Calculated properties

compound	system	theory	longest distance from O to its first shell of neighbours [Å]	strain normal to the (001) plane [%]
ramsdellite manganese dioxide	under biaxial strain of -1.5% in the (001) plane	PBE	1.924	2.177